Simulation summary

When PtAgBi2O6 in R3 is calculated with PBEsol, the lattice parameter along the a axis is 5.755 Å and the cell parameter along the c axis is 15.13 Å.
When the (010) facet of monoclinic ordered CdS0.2Te0.8 in Cm (thickness t = 9.0 Å) is calculated with HSE06, the electron affinity is 3.67 eV.
When the (100) facet of tetragonal WCoNi2 in I4/mmm (thickness t = 5.2 Å) is calculated with r²SCAN-L, the N(E) within ~0.2 eV of EF is 0.851 states/eV per atom, the spin polarisation in the vicinity of the Fermi level is -10.71 % and the largest on-site spin moment is 1.621 μB.
We ran r2SCAN on a neutral vacancy on the Ni sublattice in tetragonal Ta2Pd9Ni in P4/mmm (supercell of 48 atoms) and found that its average outward displacement of the defect's nearest neighbors is 0.007 Å and its largest displacement of a host atom is 0.070 Å.